formula, space group, case, functional, remark, result
Cu₄ZnAl, #12, "Cd_Zn, 1 in 6", PBEsol, doubtful, density of states within about 0.4 eV of the Fermi energy 0.266 states/eV per atom
RbMgMnCl₆, #5, "(100)-oriented surface, 6.5 Å film", PBEsol, -, CBM depth below vacuum 5.90 eV
MgAuIn, #189, "neutral Au_Mg, 27-atom cell, from the pure elements", optB88-vdW, doubtful: it includes the strain energy of another functional's geometry, E_f 0.68 eV
Co₂Ni, #141, "(001)-oriented surface, 15.5 Å film", HSE06, "doubtful: the run may have ended in a false, metastable or unconverged electronic or spin state", work function 4.24 eV
Zn₄SnPbTe₈, #38, -, PBEsol, -, density of states within about 0.4 eV of the Fermi energy 0.263 states/eV per atom; excess enthalpy over a mechanical mixture of I-42m Zn₂PbTe₄ and I-42m Zn₂SnTe₄ 2.237 meV atom⁻¹
RbScGeCl₆, #149, -, PET-OMat-S+D3(BJ) (machine-learned potential), -, K_0 17 GPa
ScAgP₂Se₆, -, "Te_Se in a sheet, 1 in 18", LDA, -, CBM depth below vacuum 4.26 eV
Pt₁₁Al₅, #10, "neutral V_Al (next to 2 Al and 10 Pt), 32-atom cell", r²SCAN, -, average outward breathing displacement of the defect's nearest neighbours -0.018 angstrom; largest atomic shift in the host crystal 0.177 angstrom
TiMnO4, P2/c, "neutral Mn vacancy, 24-atom cell, from the pure elements", LDA, not the ground state; doubtful: it includes the strain energy of another functional's geometry, E_f 7.84 eV
Ba₂GeAs₂, #14, "Si_As (site 2 of 2), 1 in 16", LDA, "doubtful: the moment doesn't fit the electron count, so bands are partly filled on this k-mesh", total magnetic moment per cell 0.650 μB; largest local magnetic moment (spin contribution) 0.165 μB
AgNCO, #63, "Cr_Ag, 12.5% Cr", r2SCAN+D3(BJ), -, a 3.461 angstrom; lattice parameter b 10.88 angstrom; unit-cell parameter c 6.030 angstrom; average nearest-neighbor distance at the 2-coordinate dopant site 2.167 angstrom; relative variation of the volume per atom -4.107 %
LiTaIrAl, #216, "neutral V_Ir, 32-atom cell, from the pure elements", LDA, doubtful: it includes the strain energy of another functional's geometry, E_f 6.40 eV
YSeF, #194, "(11-20)-oriented surface, 7.9 Å film", rev-vdW-DF2, -, CBM depth below vacuum 3.67 eV
In₅Ga₃P₈, #8, -, r2SCAN+rVV10, -, calculated maximum gap around the Fermi energy 1.248 eV; calculated electronic gap between occupied and empty levels 1.248 eV
YAgAl4Ge2, R-3m, "(11-20) surface, 6.3 Å film", r²SCAN, -, specific surface energy 1.06 J m⁻²
CoSeBr, #12, "nanosheet, 4 layers", HSE06, -, valence band maximum below the vacuum level 6.28 eV